Computed values

LDA run on Ga2AlPSb2 (I-4m2), neutral Ga-on-Sb antisite, 30-atom cell, from the pure elements (remark: doubtful: it includes the strain energy of another functional's geometry) finished: defect formation energy = 1.68 eV
HSE06 run on CaMgF4 (P4/mmm) finished: directional harmonic mean hole mass ⟨1/mh*⟩⁻¹ = 1.931 m_e, enthalpy of mixing ΔH_mix from the Fm-3m end members CaF2 and MgF2 = 52.26 meV per atom
HISS run on Pd4Ni2Pt3 (Fmm2) (remark: doubtful) finished: enthalpy of mixing ΔH_mix from the I4/mmm end members Pd4Ni5 and Pd4Pt5 = -119.2 meV per atom
PET-OMat-S+D3(BJ) (machine-learned potential) run on AlCl3 (R-3) finished: enthalpy of formation = -1.83 eV atom⁻¹; vs experiment: AlCl3 (C2/m): formation enthalpy = -704.2 kJ/mol, or -1.825 eV/atom (298.15 K)